{"compound": "hafnium tin sulfide HfSn3S8", "space_group": "No. 166", "method": "DFT-r2SCAN", "ΔE_mix vs. Fd-3m SnS2 and Fd-3m HfS2 [meV atom⁻¹]": 45.43}